Within DFT (r2SCAN), a neutral zinc monovacancy in WRu2Zn (#225) (32-atom cell) is found to have a mean outward shift of the defect site's first shell of neighbours of -0.051 Å and a largest shift of a host atom of 0.051 Å.

Bi5Sb7 (Cm) was studied in DFT (PBEsol), where its shear modulus (Hill average) equals 22.13 GPa, its Young's modulus (Hill average) equals 56.26 GPa, its Poisson's ratio (Hill average) equals 0.271, its longitudinal speed of sound in a polycrystal equals 2.927 km/s, its transverse speed of sound in a polycrystal equals 1.641 km/s and its elastic Debye temperature equals 171.4 K.

A neutral aluminum-on-iron antisite defect (site 1 of 3) in Fe3ZnAl4 (#123) (32-atom cell, from the pure elements) was studied in DFT (PBEsol) (remark: doubtful), where its defect formation energy equals 1.39 eV.

Within HSE06+D3, Sn2PtS4Se2 (Cm) is found to have a calculated band gap of 1.92 eV.

Zr2Ru3NiGe3 (Amm2) was studied in MS1, where its density of states within about 0.4 eV of the Fermi level equals 0.622 states/eV per atom.

LaBi3In4O12 (#6) was studied in LAK (remark: doubtful: it includes the strain energy of another functional's geometry), where its energy of mixing from BiInO3 and LaInO3 in the Pnma structure equals 1.932 meV/atom.

Within DFT (PBEsol), a neutral selenium monovacancy (site 2 of 5) in Ta2Mo2Se5Te3 (#156) (36-atom cell) is found to have a density of states within about 0.4 eV of the Fermi level of 0.461 states/eV per atom, a net spin moment of the cell of 0.000 μB and a largest spin moment on one atom of 0.000 μB.

The (11-20) surface of CeAl2Ge2 (P-3m1) (8.5 Å film) was studied in DFT (PBEsol), where its mean distance to the nearest neighbour equals 2.623 Å, its distance between the film's outermost nuclei equals 6.729 Å and its shortest distance between two atoms equals 2.527 Å.